First-principles data

formula  system  functional  remark  C_Q(⁷¹Ga) [MHz]
amorphous InGaZnO4 of low density (5.24 g/cm³)  Ga atom (bonded to 4 O; 3.03 Å from the defect) at interstitial H (charge -1; as a hydroxyl; nearest metals Zn at 2.6 Å, In at 2.7 Å, In at 2.7 Å, Ga at 3.0 Å and Ga at 3.3 Å)  HSE06 on r2SCAN geometries  such values missed their lab check; a learned potential made the glass; metals trap two of the electrons, and in HSE06 such forms are almost never as stable as charge +1; includes a lasting rearrangement of the glass  22.3